Compound & Symmetry & experiment & Functional & Result \\
\hline
magnesium aluminium oxide spinel & - & C44 153 GPa (298 K) & r2SCAN meta-GGA & elastic stiffness c33 283 GPa; elastic stiffness c44 154 GPa; elastic stiffness c66 154 GPa \\
titanium(III) oxybromide & #59 & - & r2SCANh & spin moment per Ti atom 0.68 μB \\